First-principles data

Ru2Nb3O10 in P4_2/mnm by DFT (r2SCAN) → shear modulus 100 GPa, Young's modulus 265 GPa